DFT results

* elementary step CH₂NH* + * → CHNH* + H* on Ru(101̄1): rev-vdW-DF2 length of the breaking C-H bond in the transition state 1.53 angstrom, ν‡ (magnitude of the imaginary frequency, fixed slab) 764 cm^-1, net Bader charge on the adsorbate in the activated complex -0.57 e, zero-point energy correction to the forward activation energy -0.09 eV